Calculated properties

## nickel monoboride (NiB) [P6_3/mmc, No. 194], under biaxial strain of +2% in the (0001) plane
WC results
density of states within about 0.2 eV of the Fermi level: 0.553 states/eV per atom
mean Fermi velocity: 3.756 10⁵ m/s